When Mg3Te2Se (Cc) is calculated with DD-RSH-CAM with spin-orbit coupling, the theoretical bandgap difference (lowest direct − fundamental, DD-RSH-CAM) is 0.00 eV.
When RbCu2TaTe4 (Ama2) is calculated with DD-RSH-CAM with spin-orbit coupling, the theoretical bandgap difference (lowest direct − fundamental, DD-RSH-CAM) is 0.04 eV.
We ran DD-RSH-CAM with spin-orbit coupling on BaAs2 (Pc) and found that its theoretical bandgap difference (lowest direct − fundamental, DD-RSH-CAM) is 0.04 eV.
When LaBiO3 (R3c) is calculated with DD-RSH-CAM with spin-orbit coupling, the theoretical bandgap difference (lowest direct − fundamental, DD-RSH-CAM) is 0.04 eV.
We ran DD-RSH-CAM with spin-orbit coupling on Hg2SnS4 (I-42m) and found that its theoretical bandgap difference (lowest direct − fundamental, DD-RSH-CAM) is 0.00 eV.
When monoclinic HfMo2O8 (C2/c) is calculated with DD-RSH-CAM with spin-orbit coupling, the theoretical bandgap difference (lowest direct − fundamental, DD-RSH-CAM) is 0.06 eV.
We ran DD-RSH-CAM with spin-orbit coupling on Ru2Ge3 (P-4c2) and found that its theoretical bandgap difference (lowest direct − fundamental, DD-RSH-CAM) is 0.00 eV.
When SmAlH6 (R-3m) is calculated with DD-RSH-CAM (remark: 4f levels left out), the theoretical bandgap difference (lowest direct − fundamental, DD-RSH-CAM) is 0.66 eV.